Computed values

Pd4Cu5 (Immm)
functional: r2SCAN
remark: without LO-TO splitting
ω_max(Γ): 240 cm^-1